| Compound | Case | Functional | Remark | C–H bond length [Å] | d_C-C [Å] | Height z (z = 0 at the top heavy atom of the adsorbate-free surface) [Å] |
|---|---|---|---|---|---|---|
| amorphous SiO2 with 4.1 Si-CH3 per nm² | C atom (in C3H6O; bonded to 3 H and C; one of 2 alike) of reacted acetone (turned into C4H9O (with CH3 from the slab, on Si)), coverage 0.69 per nm² | r2SCAN+rVV10 | one small patch, and a learned potential made the glass; other products may be lower | 1.09 | 1.52 | 1.0 |
| (2×2)-O_hcp/Ru(0001) at θ_O = 0.25 | C atom (bonded to 3 H and C; one of 3 alike) of intact adsorbed tBuOH, coverage 0.99 × 10¹⁴ cm⁻² | r2SCAN+rVV10 | - | 1.09 | 1.52 | 2.7 |